crystal	symmetry	theory	result
ScBr2Cl	C2/m	r2SCAN+rVV10 shifted to the HSE06 gap	589 nm refractive index for polarization 37° off the c-axis 1.95; n (E ∥ b, λ = 589 nm) 1.99; RI at 589 nm (vibration direction 18° from a) 2.04
monoclinic Ir2Tm5	#15	r²SCAN	C11 107 GPa; C12 60.4 GPa; C13 61.8 GPa; C22 110 GPa; C23 69.0 GPa; C33 117 GPa
cubic ZnPdMgY	#216	r²SCAN	interband imaginary permittivity ε″ at 0.5 eV 89; interband imaginary permittivity ε″ at 0.75 eV 38; interband imaginary permittivity ε″ at 1 eV 16; interband imaginary permittivity ε″ at 1.25 eV 8.9; interband imaginary permittivity ε″ at 1.5 eV 7.1; interband imaginary permittivity ε″ at 2 eV 4.8
orthorhombic RhSbSe	#31	r²SCAN	number of electrons in occupied 4p states per Se atom 4.4; mean energy of the filled selenium 4p states measured from the Fermi level -3.96 eV
PtSeS	P21/m	r2SCAN+rVV10	d_NN(Pt–S) 2.39 Å; d_NN(Pt–Se) 2.49 Å
tetragonal PaCs3Cl8	#121	r2SCAN+SOC	spin-splitting energy ΔE (VB) 40 meV; valence-band spin-splitting constant 0.14 eV Å; conduction band spin-splitting energy 13 meV
La4Zn2Al	R-3m	r²SCAN	N_5d(E_F) of La in states/(eV·La atom) 1.02; N_4f(E_F) of La in states/(eV·La atom) 0.084; N_3d(E_F) of Zn in states/(eV·Zn atom) 0.014; N_3p(E_F) of Al in states/(eV·Al atom) 0.17
rhombohedral TaFeMn2O6	#146	r2SCAN+U	calculated band gap 1.90 eV
tetragonal Ga2AgS4	#111	r²SCAN	mean net atomic charge of Ag from Bader analysis 0.50 e; mean net atomic charge of Ga from Bader analysis 1.31 e; mean net atomic charge of S from Bader analysis -0.78 e
scheelite-type ScLiF4	-	r²SCAN	C16 13.2 GPa
triclinic Ca2Sb2O8	#2	r²SCAN	C45 -18.9 GPa; C46 -6.2 GPa; C56 -1.3 GPa
Ba2IrPt3Sn4	P-4m2	r²SCAN	ΔE_f -0.75 eV/atom